With r2SCAN meta-GGA, we obtain for neutral Li_Os in double perovskite Ba2LiOsO6 (40-atom cell) a mean outward shift of the defect site's first shell of neighbours of 0.173 Å and a largest shift of a host atom of 0.217 Å.

With HSE06 hybrid DFT, we obtain for FrCsTeCl6 (F-43m) an energy of mixing from Fr2TeCl6 and Cs2TeCl6 in the Fm-3m structure of 0.342 meV/atom.

Calculations on P_C (next to 1 H) in ZnC4H2O4 (C2/c) (6.25% P) with GW (G0W0 from r²SCAN) (remark: doubtful) yield a computed widest gap near the Fermi level of 3.663 eV.

Calculations on MgSc3In (110) (Cmcm) (9.1 Å film) with r2SCAN meta-GGA yield a mean distance to the nearest neighbour of 3.056 Å, a distance between the film's outermost nuclei of 8.679 Å and a shortest distance between two atoms of 2.979 Å.

With r2SCAN meta-GGA, we obtain for neutral Vac_Se (3-fold site) in a sheet of Mg2Al2S2Se3 (36-atom cell) an ionization energy of 5.06 eV.

With r2SCAN meta-GGA, we obtain for Y2NiGe6 (010) (Amm2) (7.9 Å film) a surface energy of 1.06 J/m².

Calculations on Bi_S in Ag2CdSnS4 (I-42m) (1 in 16) with PBEsol+D3 (remark: doubtful) yield a net spin moment of the cell of 0.334 μB and a largest spin moment on one atom of 0.142 μB.

With DFT (PBEsol), we obtain for the (100) surface of GaSnBi (I4mm) (12.0 Å film) a density of states within about 0.2 eV of the Fermi level of 0.477 states/eV per atom.

With r2SCAN meta-GGA, we obtain for Sr2Pd2Bi3 (100) (C2/m) (15.9 Å film) a mean distance to the nearest neighbour of 2.898 Å, a distance between the film's outermost nuclei of 13.96 Å and a shortest distance between two atoms of 2.754 Å.

Calculations on Cl substituting for Te in Cu2HgSnTe4 (I-42m) (1 in 16) with r2SCAN meta-GGA yield a lattice constant a of 6.192 Å, a lattice constant c of 12.55 Å, a mean distance from the doped site to its 4 nearest neighbours of 2.783 Å and a change in volume per atom of -0.722 %.

Calculations on RaPbTeO6 (11-20) (P312) (5.5 Å film) with HSE06 hybrid DFT yield an ionization energy of 7.97 eV.

Calculations on Ge2Si2C (Imm2) with DFT (PBEsol) (remark: doubtful: it relaxed to a cell whose proportions differ from the given one's by over 8%) yield a density of states within about 0.4 eV of the Fermi level of 0.133 states/eV per atom.

With rev-vdW-DF2, we obtain for a two-dimensional (2D) nanosheet of TaO2I (Cmcm) (2 layers) an electron effective mass of 0.30 electron masses.

Calculations on neutral Vac_Mg (site 2 of 3) in CaMg5Sc4 (P4/mmm) (40-atom cell) with HSE06 hybrid DFT yield a density of states within about 0.4 eV of the Fermi level of 0.783 states/eV per atom.

With r2SCAN meta-GGA, we obtain for CaRhSi (100) (P4/nmm) (10.2 Å film) a surface energy of 1.22 J/m².

Calculations on Co5Te6 (10-11) (R-3) (16.2 Å film) with r2SCAN meta-GGA yield a density of states within about 0.2 eV of the Fermi level of 0.729 states/eV per atom.

With r2SCAN meta-GGA, we obtain for neutral Vac_Pt (site 3 of 3) in Sr2Pt4Al3Si (C222) (30-atom cell) a density of states within about 0.4 eV of the Fermi level of 0.473 states/eV per atom.

Calculations on Fe_Al (6-fold site) in Pt2Al3 (P-3m1) (1 in 18) with HSE06 hybrid DFT yield a substitution energy of 1.55 eV.

With DFT-LDA, we obtain for neutral Vac_S (site 3 of 4) in Pb8S5Se3 (P2/m) (32-atom cell) a computed gap between filled and empty levels of 0.000 eV.

Calculations on Si3Ge2Sn (100) (I-4m2) (8.0 Å film, hydrogen-capped) with r2SCAN meta-GGA yield an ionization energy of 4.47 eV.

Calculations on the (100) surface of BaRhIrSn2 (I-4m2) (8.9 Å film) with r2SCAN meta-GGA yield a surface energy of 0.98 J/m².

With TM, we obtain for Zr3NiIrPdAl3 (P-6) a reflectance at 589 nm of 61.00 %, a refractive index at 589 nm of 3.643, an extinction coefficient at 589 nm of 3.976, a refractive index at 193 nm of 1.369 and an extinction coefficient at 193 nm of 2.004.

With DFT (PBEsol), we obtain for Ni2MnGa (100) (I4/mmm) (3.7 Å film) a magnetic moment of 1.14 μB per atom.

With HSE06 hybrid DFT, we obtain for neutral Sc_Mg in MgScCu4 (F-43m) (48-atom cell, from the pure elements) (remark: doubtful: it includes the strain energy of another functional's geometry) a formation energy of 0.48 eV.